DFT results

Compound  System  Functional  Remark  Nuclear quadrupole coupling constant C_Q of ¹⁷O [MHz]  Electric-field-gradient (EFG) asymmetry η
InGaZnO4 in the amorphous state  O atom (bonded to 2 In and 2 Zn; 3.49 Å from the defect) at interstitial H (charge -1; as a hydroxyl; nearest metals Zn at 2.4 Å, Ga at 2.6 Å, In at 2.6 Å, In at 2.9 Å and Zn at 3.2 Å)  r²SCAN  such values missed their lab check; a learned potential made the glass; it may ionize in a larger cell; metals trap two of the electrons, and in HSE06 such forms are almost never as stable as charge +1; includes a lasting rearrangement of the glass  0.81  0.70